Calculated properties

Crystal & Case & Method & Remark & Result \\
\hline
clean (110)-oriented NiAl surface & surface Ni atom (bonded to 6 Al and 4 Ni, and to Br of the adsorbate; 0.1 Å below the adsorbate-free surface's top heavy atom; one of 4 alike) beside reacted Br2 (split into 2 × Br (on Al and Ni)), surface coverage 1.08 nm⁻² & PBEsol ΔSCF on r2SCAN+rVV10 geometries & its lab check passed, but had no case like this; other products may be lower & Ni 2p3/2 BE (vs. E$_{F}$, one-point calibration to experiment) 852.53 eV; Ni 2p3/2 core-level shift with respect to the substrate line -0.34 eV \\
pristine (010) facet of Pnma NiSi (smallest lattice constant b) & Ni atom (in C3NiO3; bonded to 3 C, and to Si and 2 Ni of the surface) of reacted Ni(CO)4 (split into C3NiO3 (on Ni and Si) and CO (on Ni)), surface coverage 0.89 nm⁻² & RPBE ΔSCF on r2SCAN+rVV10 geometries & its lab check passed, but had no case like this; the thin slab distorts; the surface is metastable, as it has a lower form; its calibration, in a metal, may not carry over; other products may be lower; less sure for a transition metal in a compound & Ni 2p3/2 BE (vs. E$_{F}$, one-point calibration to experiment) 854.15 eV \\